Calculated properties

Within GGA-PBEsol, Sr2Pt3Zn6 (space group #189) (remark: without LO-TO splitting) is found to have a highest optical phonon frequency at Γ of 217 1/cm. TaSn2(100) (space group #70) (7.0 Å film) was studied in HSE, where its near-Fermi-level density of states (DOS, window half-width ≈ 0.2 eV) equals 0.447 states/eV per atom. The neutral V_Zr defect in Zr2Sn (space group #140) (24-atom cell, Zr-rich) was studied in GGA-PBEsol, where its defect formation enthalpy ΔHf equals 3.13 eV. Within HSE, the Al_Cd defect in BaCdOSe (space group #186) (1 in 8) is found to have a computed energy gap between occupied and unoccupied states of 0.000 eV. The (001) surface of TiNb10 (space group C2/m) (18.5 Å film) was studied in GGA-PBEsol, where its computed band gap equals 0.00 eV. Within HSE, Sn2GeSi (space group Ama2) is found to have a computed band gap of 0.00 eV. A two-dimensional crystal of Bi2Sb2S3Se3 was studied in BEEF-vdW (remark: doubtful), where its ionization potential (IP) equals 5.83 eV. Zr2PtGa2 (space group #127) was studied in GGA-PBEsol, where its near-Fermi-level density of states (DOS, window half-width ≈ 0.4 eV) equals 0.440 states/eV per atom. BeAs2(100) (space group #14) (8.4 Å film) was studied in MS2, where its electron affinity χ equals 3.83 eV. HfZr4Nb2N7 (space group #8) was studied in GGA-PBEsol, where its near-Fermi-level density of states (DOS, window half-width ≈ 0.4 eV) equals 0.341 states/eV per atom. BaGa4O7 (space group #176) was studied in r²SCAN, where its reciprocal of the direction-averaged inverse hole effective mass equals 1.639 m_0, its modulus of rigidity (Hill average) equals 70.52 GPa, its Young's modulus E in the Hill approximation equals 182.9 GPa, its single-crystal elastic constant C11 equals 250.3 GPa, its single-crystal elastic constant C12 equals 120.5 GPa and its single-crystal elastic constant C13 equals 82.89 GPa. As substituting for O (2-fold site) in MgV2O6 (space group C2/m) (1 in 36) was studied in GGA-PBEsol (remark: doubtful: this method may have relaxed the cell to another structure than the given one), where its unit-cell parameter a equals 9.990 angstrom, its lattice parameter c equals 7.007 angstrom, its mean separation between the doped site and its nearest neighbour (NN) equals 2.280 angstrom and its change in cell volume per atom equals 1.484 %. Within GGA-PBEsol, Ru2PtCuAl2(110) (space group #123) (6.4 Å film) is found to have an E_surf of 2.08 J/m2. Ta3Au2(001) (space group #139) (22.8 Å film) was studied in DFT-LDA (remark: doubtful: it includes the strain energy of another functional's geometry), where its E_surf equals 2.06 J/m2. Within HSE06+D3(BJ), a two-dimensional crystal of Th2S2SeH2 (space group #166) (1 layer) is found to have an electron affinity χ of 4.21 eV. CuZn3Ga(010) (space group #63) (11.5 Å film) was studied in HISS, where its electron work function equals 4.04 eV.